Calculated properties

Q: What does DFT (PBEsol) give for a single Ir adatom at a B-type step on Ir(111) with Si in every other edge site (remark: the same calculation in r2SCAN+rVV10 missed its lab check on metal adatoms; the adatom is metastable, as it's lower once it enters or rearranges the surface; the added element's arrangement is assumed)?
A: The E_ads(step foot) relative to the gas-phase atom (negative = exothermic) is -7.597 eV.